Calculations on the (100) surface plane of InAlP2 [P-4m2] (t_film = 6.0 Å) with PBEsol yield a specific surface energy of 0.88 J m-2.